cubic Ta4GeC3 (#215), uniaxially strained by +1% along [001]
functional: PET-OMAD-S (machine-learned potential)
E_strain: 0.702 meV atom⁻¹
σ_uniaxial (tensile > 0): 1.468 GPa

nitratine (NaNO3) (R-3c), +0.75% biaxial strain in the (0001) plane
functional: PET-OMAD-S (machine-learned potential)
E_strain: 0.276 meV atom⁻¹
⟨σ∥⟩ (tension positive): 0.464 GPa

BaCo2AsPO8 (R3), -3% biaxial strain in the (0001) plane, other dimensions held
functional: LDA
maximum atom-resolved spin moment: 2.539 μ_B

tetragonal Ba2ZrTiO6 (#99), uniaxially strained by +1% along [100]
functional: LDA
V/N: 13.4 Å³ per atom